1. BH3/Ir(211) adsorption system: rev-vdW-DF2 (remark: some starts fell apart, so it may be short-lived) smallest bond length between B of the adsorbate and Ir of the surface 2.16 Å, smallest bond length between H of the adsorbate and Ir of the surface 1.88 Å, d_max(B-H) within the adsorbate 1.31 Å